First-principles data

crystal  space group  system  method  remark  result
CuGa3P2Se2  P-4m2  -  DFT-HSE06  -  magnetic moment 0.0 μ_B/atom
SrZn7O8  P3m1  (21-30) face  DFT-r2SCAN  -  E_surf 0.7 J m-2
InSiTe3  P-31m  -  DFT-HSE06  -  calculated smallest direct band-gap energy Eg,dir 1.26 eV
Li2AuSn  F-43m  -  DFT-PBEsol  -  magnetic moment 0.0 μ_B/atom
LiHo3Ge2O8F2  C2/c  -  DFT-HSE06  4f moments left out  magnetic moment 0.0 μ_B/atom
Nb13Pd3  R-3m  (10-11) face  DFT-r2SCAN  -  E_surf 2.4 J m-2
CuMg2AlSe4  I-42m  -  DFT-r2SCAN  -  calculated density 3.95 g/cm³; energy above the lowest-energy combination of other phases 18 meV per atom; E_coh 3.72 eV atom⁻¹
A15 V3Co  -  -  DFT-r2SCAN  -  compression modulus 229 GPa
R-phase BiFeO3  -  -  r2SCAN+U  -  maximum longitudinal piezoelectric coefficient d33 86.3 pC/N; piezoelectric coefficient e33 along the direction of its maximum 4.97 C/m²; largest transverse piezoelectric stress coefficient e31,f of a film clamped in plane 5.82 C/m²; hydrostatic charge constant (dh) 27.9 pC/N; lowest principal piezoelectric d coefficient (E ∥ polar axis) 5.4 pC/N; largest shear piezoelectric strain constant 166.72 pC/N
SrCu2S2  I4_1/amd  (103) face  DFT-r2SCAN  -  E_surf 0.5 J m-2
Mg3Al2Se6  R-3m  -  DD-r2SCANH with spin-orbit coupling  -  DD-r²SCANH direct–fundamental gap difference Eg,dir − Eg 0.00 eV
calcium-ferrite-type CaGa2O4  Pnma  -  r2SCAN+rVV10  without LO-TO splitting  ω_max(Γ) 682 cm^-1